formula, case, theory, remark, result
the aqueous cleavage of the Si-O bond of Si(CH2CH2CF3)(OH)2-OSiH3 (a cluster model of a low-k film or a silane's monolayer) by HF, "3 further explicit waters, etchant at 1 mol/L, associative path", ωB97M-V/C-PCM//B3LYP-D4, "this method missed its lab check; in ωB97M-V/SMD it lies below a neighboring minimum, so is no barrier from that side", "Gibbs energy of the second transition state relative to the separated reactants (H transfer, 25 °C) 53.7 kJ/mol; Gibbs energy of the third transition state relative to the separated reactants (Si-O breaks, 25 °C) 46.4 kJ/mol"
oxidation of the Si-C bond in the SiC-or-SiCO model cluster SiF3-CH2SiH3 by H2O2 in the presence of F⁻ in water, stepwise oxidation by 1 molar preassociated etchant with 3 added explicit waters, r2SCAN-D4/SMD//B3LYP-D4, "this method missed its lab check; in ωB97M-V/SMD it lies below a neighboring minimum, so is no barrier from that side", "Gibbs energy of the second transition state relative to the separated reactants (Si-O forms and 2 H transfers, 25 °C) 31.2 kJ/mol"
the aqueous cleavage of the Si-O bond of Si(OH)3-OCH3 (a cluster model of deposited SiO2) by water (helped by H3PO4), "3 further explicit waters, etchant at 1 mol/L, associative path", ωB97M-V/SMD//B3LYP-D4, "this method missed its lab check; in ωB97M-V/SMD it lies below a neighboring minimum, so is no barrier from that side", "Gibbs energy of the second transition state relative to the separated reactants (Si-O breaks and H transfer, 25 °C) 61.2 kJ/mol"
H3PO4 attack on a Si(OSiH3)F2-OSiH3 cluster representing SiO2 with Si–O bond rupture in aqueous medium, "4 additional explicit H₂O, etchant at 1 mol L⁻¹, associative reaction path", r2SCAN-D4/SMD//B3LYP-D4, "this method missed its lab check; in ωB97M-V/SMD it lies below a neighboring minimum, so is no barrier from that side", "Gibbs energy of the second transition state relative to the separated reactants (H transfer, 25 °C) 36.6 kJ/mol"